Calculated properties

Task: estimate the PET-OMat-S (machine-learned potential) result for Mn2CoSn (space group F-43m) (at 10 GPa).
Answer: mean atomic volume 12.8 Å^3/atom

Q: What does mTASK give for magnesium metagermanate ilmenite (+1% strain applied along the [0001] axis)?
A: The hole effective mass (harmonic mean over directions) is 1.652 m₀.